Calculated properties

Calculations on PbTe₂₃S₁₂O₈₄ (space group P1) with r2SCAN+rVV10 yield a formation enthalpy of -1.26 eV/atom. With DFT-r2SCAN, we obtain for ZrN (space group P6₃/mmc) (treated as non-magnetic) a formation enthalpy of -1.95 eV/atom. Experimentally, ZrN (cubic, Fm-3m) has a formation enthalpy of -366 kJ/mol. Calculations on NiAs-type NiTe (space group P6₃/mmc) with DFT-r2SCAN yield a formation enthalpy of -0.15 eV/atom. In the lab, it shows a formation enthalpy of -8.52 kcal/mol (NiAs type, 298 K). Calculations on Cu with DFT-r2SCAN yield a formation enthalpy of 0.00 eV/atom. Calculations on Na5Bi6Te12 (space group P-3m1) with r2SCAN+rVV10 yield a formation enthalpy of -0.56 eV/atom. Calculations on HfV26C27 (space group Fm-3m) with DFT-PBEsol yield a formation enthalpy of -0.52 eV/atom. Calculations on K2Co3Ga13 (space group Pmma) with r2SCAN+rVV10 yield a formation enthalpy of -0.18 eV/atom. Calculations on Ga₂V₄C₃ (space group P6₃/mmc) with DFT-r2SCAN yield a formation enthalpy of -0.54 eV/atom. Calculations on CeCoGe2 (space group Cmcm) with DFT-r2SCAN yield a formation enthalpy of -0.63 eV/atom. With DFT-r2SCAN, we obtain for MgLaB₅O₁₀ (space group P2₁/c) a formation enthalpy of -2.91 eV/atom. Calculations on MoCuO₄ (space group C2/m) with r2SCAN+U+rVV10 yield a formation enthalpy of -1.50 eV/atom. When MoCuO4 (P-1) is measured, the formation enthalpy is -225 kcal/mol (298 K). With DFT-r2SCAN, we obtain for Na2LiTi3C3 (space group Cmcm) (no spin) a formation enthalpy of 0.19 eV/atom.